Computed values

iron disilicide in Cmce was studied in HSE06 hybrid DFT, where its calculated minimum direct energy gap equals 1.69 eV. In experiments on it, the smallest direct gap is 0.87 eV (β, 298 K, optical measurements).
K3BrCl2 in P-3m1 was studied in r2SCAN meta-GGA, where its rigidity modulus equals 10 GPa and its Young modulus equals 25 GPa.
Within r2SCAN+rVV10, NaCl-type potassium bromide is found to have a calculated electronic band gap of 5.05 eV. Experiment gives it a band gap of 7.4 eV (rock salt, mostly low-temperature values).
Within the RPA on formation and cohesion (on r2SCAN's orbitals), Ba3 P6 Si4 in P21/m is found to have a RPA cohesive energy of 4.13 eV per atom and a compound formation energy from RPA total energies of -0.80 eV per atom.
Within r2SCAN meta-GGA, Ag1 Ga1 Mg2 Te4 in I-42m is found to have a formation enthalpy of -0.69 eV per atom.
Within the RPA on the bulk modulus (on r2SCAN's orbitals), Ag2 Be1 S4 Si1 in I-4 is found to have a random phase approximation (RPA) bulk modulus B of 76 GPa.
Within r2SCAN, by a search for non-collinear orders, Cu3 Gd3 Sb4 in I-43d is found to have a total magnetic moment allowing for noncollinear order of 0.00 μB per formula unit.
Pt1 S1 Sb1 in P213 (compare: mixture) was studied in DFT-LDA, where its V0 (LDA) equals 19.26 Å3/atom and its E_f (LDA) equals -0.474 eV per atom.